{"formula": "2H-aluminum nitride", "case": "Ir(Al) defect, charge +1, spin 1/2, about C1 symmetry, nucleus: N with 3 Al at 1.89 to 1.92 Å and 1 Ir at 1.98 Å, 1.98 Å from the atom with the most spin", "xc": "r2SCAN on HSE06 geometries", "quadrupolar coupling constant CQ for nitrogen-14 [MHz]": 3.56, "spin density integrated over the atom's Voronoi cell [electrons]": 0.085}